The etch step *MoOF3 + *F → MoOF4(g) (the Mo is an adatom, and takes F from the terrace) on Mo(110) with 8.0 F per nm² on its terrace (1.12 nm² cell) was studied in transition-state theory on r2SCAN+rVV10 (remark: not checked against measurements; a higher saddle may lie on the way; the products lie above the transition state; the reference surface isn't in its lowest form), where its log10 of the rate constant of crossing the barrier in s⁻¹ (25 °C) equals -1.1, its log10 of the rate constant of crossing the barrier in s⁻¹ (250 °C) equals 4.7 and its log10 of the rate constant of crossing the barrier in s⁻¹ (600 °C) equals 7.7.
Within transition-state theory on rev-vdW-DF2//r2SCAN+rVV10, the reaction AsH3(g) → AsH2* + H* (dissociative adsorption) at the two atoms of one dimer (bare Si and bare Si) on clean Si(001)-(2×1) surface with one C substituted just below the reaction site (2.36 nm² surface cell) (remark: r2SCAN+rVV10 missed its lab check on barriers) is found to have a log10 of the rate constant of crossing the barrier in s⁻¹ (from the adsorbed state, 800 °C) of 10.6 and a log10 of the rate constant of crossing the barrier in s⁻¹ (from the adsorbed state, 1000 °C) of 10.9.